First-principles data

1. SnPtSe4 [C2/m], sheet, 3 layers: r2SCAN+rVV10 avg. NN distance rNN 2.553 Å, distance between the outermost atomic planes 14.92 Å, mean interlayer distance 5.956 Å